Computed values

Co (P6₃/mmc, no. 194), nitrogen atoms inserted at random interstitial positions, 6.2 per 100 lattice sites, begun with parallel moments by GGA-PBEsol -> site-averaged absolute magnetic moment 1.38 μ_B, maximum absolute atomic magnetic moment 1.75 μ_B